Compound; Symmetry; Case; Method; Remark; Result
rhombohedral MgCN2; R-3m, No. 166; Pd_Mg, 1-in-16 replacement; HSE06 hybrid DFT; doubtful; computed widest band gap in the vicinity of the Fermi level 2.441 eV
tetragonal Ba4Ru4As3PF4; I4mm, No. 107; -; PET-MAD-S 1.6 (machine-learned potential); -; atomic volume 20.4 A^3/atom
Sc5Hf3N8; R-3m; O substituting for N (next to 3 Hf and 3 Sc), 1 in 16; HSE06 hybrid DFT; -; DOS near E_F (about ±0.4 eV) 0.189 states/eV per atom
tetragonal TiIrAl5; P4/mmm, No. 123; Ru_Ir, 1-in-4 replacement; DFT (PBEsol); -; substitution energy E_sub 0.62 eV